Calculated properties

When CdZnTe<sub>2</sub> (P3m1, trigonal) is calculated with Stillinger-Weber (force field), the lowest optical phonon frequency at Γ (imaginary shown as negative) is 54.02 1/cm.

When hcp palladium is calculated with DFT-PBE, the lowest optical phonon frequency at Γ (imaginary shown as negative) is 65.22 1/cm.